At the transition-state theory on ωB97M-V//r²SCAN+rVV10 level, (1-ethyl-1,4-cyclohexadiene)(ethylbenzene)ruthenium adsorbed on (101) surface of α-cristobalite SiO<sub>2</sub> with 4.9 Si–H bonds per nm² (at a gas pressure of 10 Pa, in a 1.63 nm² simulation cell) (remark: not checked against measurements) shows a lg θ<sub>eq</sub> for molecular adsorption at 250 °C, with no reactions considered of -7.4.